Computed values

[r²SCAN] LiFeS2 in Cm: density = 2.66 g/cm³, energy above competing phases = 96 meV/atom, cohesive energy = 3.86 eV/atom
[r²SCAN] NaSH in P21/m: density = 1.83 g/cm³, energy above competing phases = -90 meV/atom, cohesive energy = 2.93 eV/atom; vs expt.: NaSH (R-3m): density = 1.79 g/cm³ (given as specific gravity)
[r²SCAN] LiMgMn3N3 in P21/m: density = 4.12 g/cm³, cohesive energy = 3.93 eV/atom, states at Fermi level = 0.015 per eV per atom
[r²SCAN] ZrAl8C7 in R-3m: density = 3.48 g/cm³, energy above competing phases = 11 meV/atom, cohesive energy = 5.80 eV/atom, states at Fermi level = 0.06 per eV per atom
[r2SCAN+U] K2NiPdF6 in C2/m: density = 4.15 g/cm³
[r2SCAN+rVV10] K6LaSb3 in C2/m: density = 3.00 g/cm³, cohesive energy = 2.48 eV/atom
[GGA-PBEsol] AuSbTe in C2/m: density = 9.77 g/cm³, states at Fermi level = 0.35 per eV per atom
[GGA-PBE] MgIn in P4/mmm: density = 4.90 g/cm³, energy above competing phases = -24 meV/atom, cohesive energy = 2.00 eV/atom, states at Fermi level = 0.41 per eV per atom
[r2SCAN+U] V8O9 in Cm: density = 5.27 g/cm³, energy above competing phases = 30 meV/atom
[r2SCAN+rVV10] bronze-phase TiO2: density = 3.74 g/cm³, energy above competing phases = 13 meV/atom, cohesive energy = 6.90 eV/atom; vs expt.: density = 3.73 g/cm³ (TiO2(B), monoclinic); TiO2 (phase not stated): cohesive energy = 456 kcal/mol (total bonding energy per mole of formula units)
[r2SCAN+U] Tl3W2Cl9 in R3m: density = 5.62 g/cm³, energy above competing phases = -12 meV/atom
[r²SCAN] CaEuF4 in I41/amd: density = 4.99 g/cm³, energy above competing phases = 16 meV/atom, cohesive energy = 5.45 eV/atom
[r2SCAN+rVV10] TlAsTe2 in R-3m: density = 7.33 g/cm³, energy above competing phases = 16 meV/atom, cohesive energy = 2.73 eV/atom
[rev-vdW-DF2] TlInS2 in R-3m: density = 6.57 g/cm³, energy above competing phases = -31 meV/atom
[r²SCAN] V3Re3RuSi in R-3m, treated as non-magnetic: density = 12.99 g/cm³, cohesive energy = 6.38 eV/atom, states at Fermi level = 0.33 per eV per atom
[vdW-DF2] PH4Cl in F-43m: density = 1.18 g/cm³
[r2SCAN+U+rVV10] MnTiI4 in C2/m: density = 4.94 g/cm³, energy above competing phases = 0 meV/atom
[r2SCAN+U] BaSr3Co4O12 in Pmm2: density = 5.61 g/cm³, energy above competing phases = 18 meV/atom
[GGA-PBE] Mn2Fe7Pt3Si8 in P4/mmm: density = 9.28 g/cm³, energy above competing phases = 68 meV/atom, cohesive energy = 5.22 eV/atom, states at Fermi level = 0.30 per eV per atom
[vdW-DF3-opt2] Li2SnBr6 in R-3: density = 4.30 g/cm³, energy above competing phases = -29 meV/atom
[r2SCAN+rVV10] Mn2VS3 in P63/mcm: density = 4.32 g/cm³, energy above competing phases = 11 meV/atom, cohesive energy = 4.68 eV/atom
[r²SCAN] Gd2Re2Ge2C in C2/m: density = 11.18 g/cm³, energy above competing phases = 2 meV/atom, cohesive energy = 6.06 eV/atom, states at Fermi level = 0.46 per eV per atom
[r²SCAN] Li5TaO5 in C2/m: density = 4.61 g/cm³, cohesive energy = 5.26 eV/atom
[r2SCAN+rVV10] Ba2Ca(BO3)2 in C2/m: density = 4.79 g/cm³, energy above competing phases = -46 meV/atom, cohesive energy = 6.46 eV/atom
[r²SCAN] NaPdAs in I4/mmm: density = 5.56 g/cm³, cohesive energy = 3.21 eV/atom, states at Fermi level = 0.304 per eV per atom
[r²SCAN] BaSrRu4As4 in P4/mmm: density = 7.46 g/cm³, energy above competing phases = 1 meV/atom, cohesive energy = 4.84 eV/atom, states at Fermi level = 0.33 per eV per atom
[r2SCAN+U] CaCo4O5 in Pnnm: density = 4.62 g/cm³
[r2SCAN+U] CdNi2O3 in P21/m: density = 7.40 g/cm³, energy above competing phases = 69 meV/atom
[r2SCAN+rVV10] MgPt3O6 in Cmmm: density = 10.55 g/cm³, energy above competing phases = -48 meV/atom, cohesive energy = 4.90 eV/atom
[r²SCAN] RaBa2Lu2UO9 in P-3m1: density = 8.43 g/cm³, cohesive energy = 6.50 eV/atom
[r²SCAN] ScVRe in Cmcm: density = 9.24 g/cm³, energy above competing phases = 81 meV/atom, cohesive energy = 5.62 eV/atom, states at Fermi level = 1.07 per eV per atom
[r2SCAN+U] Li2Ni3O5 in C2/m: density = 5.28 g/cm³, states at Fermi level = 0.177 per eV per atom